Computed values

We ran HSE06 hybrid DFT on a ruthenium atom occupying an indium lattice site in bixbyite diindium trioxide (charge +1, spin 1, on the In site with 6 O at a mean 2.18 Å, about Ci symmetry, nucleus: In with 6 O at 2.12 to 2.22 Å, 3.83 Å from the atom with the most spin, mean of 2 alike) (remark: the isotropic part lacks core polarization) and found that its principal ¹¹⁵In hyperfine value (smallest in size) is 3.37 MHz, its principal ¹¹⁵In hyperfine value (middle in size) is 3.52 MHz and its principal ¹¹⁵In hyperfine value (largest in size) is 4.67 MHz.